Calculated properties

- LiCa2CeSeS3 (space group Amm2): DFT-r2SCAN computed direct band gap 0.73 eV
- CdBeTe2 (space group P-4m2), interstitial H: r²SCAN, against HSE06's band edges donor ionization energy ΔED from the conduction band edge 1.64 eV, acceptor CTL w.r.t. VBM 0.61 eV, trap depth of the deepest defect level, relative to the nearest band edge 0.61 eV, formation energy of interstitial H⁺ with the Fermi level at the valence band maximum (H2 gas reference) 1.29 eV
- AcNi2As2 (space group Pnma): DFT-r2SCAN K0 106 GPa
- Sc5KS6 (space group P-3m1): DFT-r2SCAN shear modulus 48 GPa, E 121 GPa
- NiPa (space group Cmcm), (130) facet, nonmagnetic calculation: DFT-r2SCAN E_surf 1.85 J m-2
- Ga2TiIr3O12 (space group Cmmm): DFT-r2SCAN density 8.41 g/cc, formation energy ΔEcp relative to the most competing phases 40 meV/atom, crystal binding energy relative to isolated atoms 5.23 eV/atom, density of states at the Fermi level 0.23 per eV per atom
- Zr3Hf4PbO16 (space group P1), (111) facet: DFT-r2SCAN (remark: may be polar) E_surf 1.43 J m-2
- AsP14S2 (space group Pc): r²SCAN+rVV10 K0 30 GPa
- IrPt3CsTe2S6 (space group P-3m1): r²SCAN+rVV10 area-averaged γ of the equilibrium crystal shape (ECS) 0.42 J m-2, proportion of the equilibrium particle surface occupied by the dominant facet type 61 %, flatness of the Wulff construction 3.44, elongation of the Wulff polyhedron 1, equilibrium crystal shape (ECS) sphericity Ψ 0.72, E_form (5 nm NP) -0.463 eV/atom
- SbAsO4 (space group P21/c): DFT-HSE06 net magnetization 0.00 Bohr magnetons per atom
- Ga4Rh3Mn (space group I4/mmm): DFT-r2SCAN shear modulus 50 GPa, E 137 GPa
- CuBSe2 (space group P-4m2): r²SCAN+rVV10 shear modulus 51 GPa, E 130 GPa